DFT results

With DFT (r2SCAN), we obtain for GaS2Sc in #194 an electron DOS effective mass of 3.3 m₀, an effective density of states for electrons at T = 300 K of 1.5e+20 cm^-3, an energy difference between the first and second conduction bands of 0.00 eV, a hole effective mass of 0.27 m₀, a density-of-states mass md* for holes of 0.28 m₀ and an effective DOS Nv (T = 300 K) of 3.8e+18 cm^-3.
Calculations on Ag2HK3O14P4 in #2 with DFT (r2SCAN) yield an electron DOS effective mass of 11 m₀, an effective density of states for electrons at T = 300 K of 9.5e+20 cm^-3, an E(next same-spin CB) − E(lowest CB) of 0.00 eV, a hole effective mass of 3.7 m₀, a density-of-states mass md* for holes of 12 m₀ and an effective DOS Nv (T = 300 K) of 1e+21 cm^-3.
Calculations on Ag2ClF in #64 with DFT (r2SCAN) yield an electron DOS effective mass of 0.43 m₀, an effective density of states for electrons at T = 300 K of 7.1e+18 cm^-3, an energy difference between the first and second conduction bands of 2.72 eV, a hole effective mass of 2.2 m₀, a density-of-states mass md* for holes of 5.2 m₀ and an effective DOS Nv (T = 300 K) of 3e+20 cm^-3.
With r2SCAN+U, we obtain for NbO5W in #15 an electron DOS effective mass of 2.4 m₀, an effective density of states for electrons at T = 300 K of 9.4e+19 cm^-3, an E(next same-spin CB) − E(lowest CB) of 0.24 eV, a hole effective mass of 5.2 m₀, a density-of-states mass md* for holes of 13 m₀ and an effective DOS Nv (T = 300 K) of 1.1e+21 cm^-3.
Calculations on I6O18Rb2Ti in #148 with DFT (r2SCAN) yield an electron DOS effective mass of 6.8 m₀, an effective density of states for electrons at T = 300 K of 4.4e+20 cm^-3, an energy difference between the first and second conduction bands of 0.00 eV, a hole effective mass of 5.7 m₀, a density-of-states mass md* for holes of 5.5 m₀ and an effective DOS Nv (T = 300 K) of 3.2e+20 cm^-3.
Calculations on olivine-type calcium thiosilicate with DFT (r2SCAN) yield an electron DOS effective mass of 2.1 m₀, an effective density of states for electrons at T = 300 K of 7.8e+19 cm^-3, an energy difference between the first and second conduction bands of 0.00 eV, a hole effective mass of 1.7 m₀, a density-of-states mass md* for holes of 3.2 m₀ and an effective DOS Nv (T = 300 K) of 1.4e+20 cm^-3.
Calculations on FrAsCl6 in C2/c with r2SCAN+rVV10 yield an electron DOS effective mass of 1.6 m₀, an effective density of states for electrons at T = 300 K of 5.1e+19 cm^-3, an energy difference between the first and second conduction bands of 0.00 eV, a hole effective mass of 3.5 m₀, a density-of-states mass md* for holes of 3.7 m₀ and an effective DOS Nv (T = 300 K) of 1.8e+20 cm^-3.
Calculations on AuAsS4 in P-1 with r2SCAN+rVV10 yield an electron DOS effective mass of 2.2 m₀, an effective density of states for electrons at T = 300 K of 8.1e+19 cm^-3, an energy difference between the first and second conduction bands of 0.30 eV, a hole effective mass of 1.5 m₀, a density-of-states mass md* for holes of 1.4 m₀ and an effective DOS Nv (T = 300 K) of 4.4e+19 cm^-3.
With DFT (r2SCAN), we obtain for BF4Ga in #62 an electron DOS effective mass of 1.5 m₀, an effective density of states for electrons at T = 300 K of 4.4e+19 cm^-3, an energy difference between the first and second conduction bands of 0.00 eV, a hole effective mass of 6.2 m₀, a density-of-states mass md* for holes of 12 m₀ and an effective DOS Nv (T = 300 K) of 9.9e+20 cm^-3.
With r2SCAN+U, we obtain for F8Hg2V in #12 an electron DOS effective mass of 3.8 m₀, an effective density of states for electrons at T = 300 K of 1.9e+20 cm^-3, an E(next same-spin CB) − E(lowest CB) of 0.04 eV, a hole effective mass of 30 m₀, a density-of-states mass md* for holes of 14 m₀ and an effective DOS Nv (T = 300 K) of 1.3e+21 cm^-3.
With r2SCAN+rVV10, we obtain for C16H15ClN2O in P-1 an electron DOS effective mass of 6.3 m₀, an effective density of states for electrons at T = 300 K of 3.9e+20 cm^-3, an energy difference between the first and second conduction bands of 0.30 eV, a hole effective mass of 3.3 m₀, a density-of-states mass md* for holes of 7.2 m₀ and an effective DOS Nv (T = 300 K) of 4.8e+20 cm^-3.
With r2SCAN+U, we obtain for FrMn2O4 in #2 an electron DOS effective mass of 3.4 m₀, an effective density of states for electrons at T = 300 K of 1.6e+20 cm^-3, an E(next same-spin CB) − E(lowest CB) of 1.18 eV, a hole effective mass of 2.5 m₀, a density-of-states mass md* for holes of 3.6 m₀ and an effective DOS Nv (T = 300 K) of 1.7e+20 cm^-3.
Calculations on C6FeKLi3O12 in #15 with r2SCAN+U yield an electron DOS effective mass of 6.7 m₀, an effective density of states for electrons at T = 300 K of 4.4e+20 cm^-3, an E(next same-spin CB) − E(lowest CB) of 0.00 eV, a ΔE from CBM to opposite-spin CBM of 0.02 eV, a density-of-states mass md* for holes of 22 m₀ and an effective DOS Nv (T = 300 K) of 2.5e+21 cm^-3.
Calculations on F9Mg2PbRb3 in #164 with DFT (r2SCAN) yield an electron DOS effective mass of 9.5 m₀, an effective density of states for electrons at T = 300 K of 7.4e+20 cm^-3, an energy difference between the first and second conduction bands of 0.28 eV, a hole effective mass of 5.4 m₀, a density-of-states mass md* for holes of 10 m₀ and an effective DOS Nv (T = 300 K) of 8e+20 cm^-3.
With r2SCAN+rVV10, we obtain for ordered SrTe0.5Se0.5 in #166 an electron DOS effective mass of 0.95 m₀, an effective density of states for electrons at T = 300 K of 2.3e+19 cm^-3, an energy difference between the first and second conduction bands of 2.16 eV, a hole effective mass of 0.69 m₀, a density-of-states mass md* for holes of 1.1 m₀ and an effective DOS Nv (T = 300 K) of 2.9e+19 cm^-3.
Calculations on Cr3O14P4Sr in #14 with r2SCAN+U yield an electron DOS effective mass of 9.4 m₀, an effective density of states for electrons at T = 300 K of 7.3e+20 cm^-3, an E(next same-spin CB) − E(lowest CB) of 0.00 eV, a density-of-states mass md* for holes of 20 m₀, an effective DOS Nv (T = 300 K) of 2.2e+21 cm^-3 and an E(VB) − E(VB−1) in the spin channel of the valence-band maximum of 0.00 eV.
Calculations on CdCl2HgP in #12 with r2SCAN+rVV10 yield an electron DOS effective mass of 0.63 m₀, an effective density of states for electrons at T = 300 K of 1.3e+19 cm^-3, an energy difference between the first and second conduction bands of 1.13 eV, a hole effective mass of 0.84 m₀, a density-of-states mass md* for holes of 2.5 m₀ and an effective DOS Nv (T = 300 K) of 1e+20 cm^-3.
With r2SCAN+U+rVV10, we obtain for Cl14Cs6Mn3 in #143 an electron DOS effective mass of 18 m₀, an effective density of states for electrons at T = 300 K of 1.8e+21 cm^-3, an E(next same-spin CB) − E(lowest CB) of 0.00 eV, a ΔE from CBM to opposite-spin CBM of 1.76 eV, a hole effective mass of 30 m₀ and a density-of-states mass md* for holes of 11 m₀.
With r2SCAN+rVV10, we obtain for C6H9BrN4O in #2 an electron DOS effective mass of 4.3 m₀, an effective density of states for electrons at T = 300 K of 2.2e+20 cm^-3, an energy difference between the first and second conduction bands of 0.19 eV, a hole effective mass of 4.5 m₀, a density-of-states mass md* for holes of 9.0 m₀ and an effective DOS Nv (T = 300 K) of 6.8e+20 cm^-3.
Calculations on strontium dibromide in #62 with r2SCAN+rVV10 yield an electron DOS effective mass of 0.34 m₀, an effective density of states for electrons at T = 300 K of 4.9e+18 cm^-3, an energy difference between the first and second conduction bands of 0.22 eV, a hole effective mass of 2.1 m₀, a density-of-states mass md* for holes of 2.1 m₀ and an effective DOS Nv (T = 300 K) of 7.4e+19 cm^-3.
Calculations on AsLaO3 in #14 with DFT (r2SCAN) yield an electron DOS effective mass of 2.2 m₀, an effective density of states for electrons at T = 300 K of 8e+19 cm^-3, an energy difference between the first and second conduction bands of 0.06 eV, a hole effective mass of 2.4 m₀, a density-of-states mass md* for holes of 6.9 m₀ and an effective DOS Nv (T = 300 K) of 4.6e+20 cm^-3.
With r2SCAN+rVV10, we obtain for Sb2Te5 in #12 an electron DOS effective mass of 0.38 m₀, an effective density of states for electrons at T = 300 K of 5.8e+18 cm^-3, an energy difference between the first and second conduction bands of 0.71 eV, a hole effective mass of 0.36 m₀, a density-of-states mass md* for holes of 0.72 m₀ and an effective DOS Nv (T = 300 K) of 1.5e+19 cm^-3.
With DFT (r2SCAN), we obtain for AgBiP2O7 in P21/c an electron DOS effective mass of 0.84 m₀, an effective density of states for electrons at T = 300 K of 1.9e+19 cm^-3, an energy difference between the first and second conduction bands of 0.19 eV, a hole effective mass of 15 m₀, a density-of-states mass md* for holes of 7.8 m₀ and an effective DOS Nv (T = 300 K) of 5.5e+20 cm^-3.
Calculations on Cu4Te5O12Cl4 in P4/n with DFT (r2SCAN) yield an electron DOS effective mass of 14 m₀, an effective density of states for electrons at T = 300 K of 1.3e+21 cm^-3, an E(next same-spin CB) − E(lowest CB) of 0.00 eV, a hole effective mass of 11 m₀, a density-of-states mass md* for holes of 8.3 m₀ and an effective DOS Nv (T = 300 K) of 6e+20 cm^-3.
With DFT (r2SCAN), we obtain for Tm5Ru2O12 in C2/m an electron DOS effective mass of 7.2 m₀, an effective density of states for electrons at T = 300 K of 4.8e+20 cm^-3, an E(next same-spin CB) − E(lowest CB) of 0.04 eV, a hole effective mass of 20 m₀, a density-of-states mass md* for holes of 12 m₀ and an effective DOS Nv (T = 300 K) of 1e+21 cm^-3.
With r2SCAN+rVV10, we obtain for Cs3Sr2PbBr9 in P-3m1 an electron DOS effective mass of 0.76 m₀, an effective density of states for electrons at T = 300 K of 1.6e+19 cm^-3, an energy difference between the first and second conduction bands of 0.18 eV, a hole effective mass of 5.2 m₀, a density-of-states mass md* for holes of 7.6 m₀ and an effective DOS Nv (T = 300 K) of 5.2e+20 cm^-3.
With r2SCAN+rVV10, we obtain for C13H19NO5 in #4 an electron DOS effective mass of 6.6 m₀, an effective density of states for electrons at T = 300 K of 4.2e+20 cm^-3, an energy difference between the first and second conduction bands of 0.02 eV, a hole effective mass of 11 m₀, a density-of-states mass md* for holes of 9.6 m₀ and an effective DOS Nv (T = 300 K) of 7.5e+20 cm^-3.
With DFT (r2SCAN), we obtain for CO8Rb3V in #8 an electron DOS effective mass of 8.8 m₀, an effective density of states for electrons at T = 300 K of 6.5e+20 cm^-3, an energy difference between the first and second conduction bands of 0.25 eV, a hole effective mass of 33 m₀, a density-of-states mass md* for holes of 19 m₀ and an effective DOS Nv (T = 300 K) of 2.1e+21 cm^-3.
With DFT (r2SCAN), we obtain for Ga3Ge2O14SbSr3 in #150 an electron DOS effective mass of 0.39 m₀, an effective density of states for electrons at T = 300 K of 6.1e+18 cm^-3, an energy difference between the first and second conduction bands of 2.62 eV, a hole effective mass of 7.4 m₀, a density-of-states mass md* for holes of 10 m₀ and an effective DOS Nv (T = 300 K) of 8.5e+20 cm^-3.
With r2SCAN+rVV10, we obtain for CdCl2H2S in #36 an electron DOS effective mass of 0.44 m₀, an effective density of states for electrons at T = 300 K of 7.3e+18 cm^-3, an energy difference between the first and second conduction bands of 1.14 eV, a hole effective mass of 2.9 m₀, a density-of-states mass md* for holes of 4.9 m₀ and an effective DOS Nv (T = 300 K) of 2.7e+20 cm^-3.
With r2SCAN+U+rVV10, we obtain for Br6LiMoTl in #147 an electron DOS effective mass of 4.7 m₀, an effective density of states for electrons at T = 300 K of 2.5e+20 cm^-3, an E(next same-spin CB) − E(lowest CB) of 2.21 eV, a hole effective mass of 4.8 m₀, a density-of-states mass md* for holes of 9.3 m₀ and an effective DOS Nv (T = 300 K) of 7.1e+20 cm^-3.
Calculations on K2LiGaBi2 in Ibam with r2SCAN+rVV10 yield an electron DOS effective mass of 0.86 m₀, an effective density of states for electrons at T = 300 K of 2e+19 cm^-3, an energy difference between the first and second conduction bands of 1.08 eV, a hole effective mass of 0.53 m₀, a density-of-states mass md* for holes of 1.1 m₀ and an effective DOS Nv (T = 300 K) of 3e+19 cm^-3.